r2SCAN predicts that tetragonal RuIr5Ga4 (P4/mmm) has an a of 2.844 angstrom, a c-axis length of 17.20 angstrom, a crystallographic density Dx of 16.01 g/cc, a mean NN distance of 2.638 angstrom and a shortest interatomic distance of 2.621 angstrom. PBEsol gives orthorhombic Fe5Al2Si (Fmmm) an a of 5.553 angstrom, a b-axis lattice constant of 5.556 angstrom and a c-axis length of 11.22 angstrom. r2SCAN gives P(Te) in monoclinic Ag2In2Se3Te (C2) (substitution level 1/4) an a of 13.48 angstrom, a b-axis lattice constant of 6.163 angstrom, a c-axis length of 6.202 angstrom, an average distance from the dopant site to its 4 nearest neighbors of 2.467 angstrom and a volumetric strain based on volume per atom of -2.290 %. r2SCAN predicts that Zn(In) (site 1 of 4) in monoclinic In4NPAs2 (Pm) (substitution level 1/16) has an a of 6.670 angstrom, a b-axis lattice constant of 4.000 angstrom, a c-axis length of 7.083 angstrom, a mean nearest-neighbor distance dNN of the dopant site of 1.998 angstrom and a volumetric strain based on volume per atom of -1.866 %.